Ti2TaMoSe8 [Pmm2], biaxially strained by +1.2% in the (010) plane by GGA-PBEsol → DOS within ~0.4 eV of EF 0.493 states/eV per atom
V5B2Si [I4/mcm], +3% uniaxial strain along [110] by vdW-DF-cx → DOS within ~0.4 eV of EF 0.488 states/eV per atom
InBeN [P2_1/c] by r2SCAN+D4 → DOS within ~0.4 eV of EF 0.082 states/eV per atom
ScTiN2 [P3m1] by GGA-PBE → DOS within ~0.4 eV of EF 0.272 states/eV per atom